Simulation summary

| Crystal | Case | Functional | Remark | log10 of the rate constant in s⁻¹ for passage from the adsorbed state through the TS at 25 °C | log10 of the rate constant in s⁻¹ for passage from the adsorbed state through the TS at 250 °C |
|---|---|---|---|---|---|
| silylated a-SiO$_{2}$ (OSiMe3: 2.1 nm⁻², OH: 2.1 nm⁻²) | etch step (*O)3Si(OH) + HF(g) + HF(g) → (*O)3SiF + HF(g) + H2O(g) (HF replacing OH, with a second HF as the proton's relay), at the Si atom initially coordinated to four O atoms at 1.60, 1.61, 1.62 and 1.65 Å, breaking the 1.62 Å bond, 1.45 nm² supercell | transition-state theory on RPBE//r²SCAN+rVV10 | r2SCAN+rVV10 missed its lab check on barriers; one patch of a glass that a learned potential made; one site of one small amorphous model | -4.6 | 2.7 |